crystal, case, theory, "length of the N–Ni bond formed in the reaction, in the product geometry [Å]"
(10-14) NiCl2, "ligand transfer Cl* + Si(CH3)3(NMe2) → NMe2* + SiCl(CH3)3, which hands NMe2 to a top Ni atom (originally bonded to 5 Cl), surface unit cell of 1.44 nm²", r2SCAN+rVV10, 1.99